First-principles data

Task: estimate the OFR2 result for Cu substituting for Mg in MgZrPtPd (F-43m) (1 in 8) (remark: doubtful: it includes the strain energy of another functional's geometry).
Answer: substitution energy 0.9 eV

Task: estimate the r2SCAN+rVV10 result for the (11-20) facet of CaZnGe (P63/mmc) (4.2 Å film) (remark: doubtful).
Answer: density of states within about 0.2 eV of the Fermi level 0.163 states/eV per atom

Task: estimate the GW (G₀W₀@PBEsol) result for the (010) surface of GaNbO4 (P2/c) (11.1 Å film).
Answer: theoretical band gap 4.7 eV

Q: What does r2SCAN give for Te-site vanadium in Ag2TeSe4 (Pbam) (1 in 4)?
A: The substitution energy is -2.5 eV.